Compound	System	Method	Remark	Quadrupole coupling C_Q of ¹⁷O [MHz]
InGaZnO$_4$ with an amorphous structure	O atom (bonded to 1 In and 3 Zn; 3.43 Å from the defect) at an O vacancy (charge +2; the missing O was bonded to 3 In and 1 Zn; nearest metals In at 2.2 Å, Zn at 2.3 Å, In at 2.4 Å, In at 2.6 Å and Ga at 3.1 Å)	HSE06 on r²SCAN geometries	such values missed their lab check; a learned potential made the glass	-1.56